Computed values

| Compound | Symmetry | Case | Theory | Remark | Result |
|---|---|---|---|---|---|
| Au$_{2}$AgInSb | P3m1, No. 156 | (11$\bar{2}$0) surface, 4.3 Å film | HSE | doubtful: it includes the strain energy of another functional's geometry | surface energy σ 0.47 J m⁻² |
| Na5MoNO4 | Cmcm | S substituting for N, 1 in 4 | LDA | - | net spin magnetic moment per cell 1 μ_B |